DFT results

Within r2SCAN, LiGaSe2 (P-4m2) is found to have a heat of formation of -1.04 eV/atom.
Within LDA, Cu3TaS2Te2 (Cmm2) is found to have a theoretical band gap of 1.23 eV.
tetragonal ordered In<sub>0.2</sub>Ga<sub>0.4</sub>Al<sub>0.4</sub>As (No. 119) (+3% uniaxial strain along [110], other dimensions held) was studied in SevenNet-0 (machine-learned potential) (remark: without LO-TO splitting), where its highest optical phonon frequency at Γ equals 319 cm^-1.
Measurements on SeO2 (tetragonal, P42/mbc) find a formation enthalpy of -225.4 kJ/mol (298.15 K). Within LDA, orthorhombic SeO<sub>2</sub> (No. 19) (remark: doubtful: it includes the strain energy of another functional's geometry) is found to have a heat of formation of -0.92 eV/atom.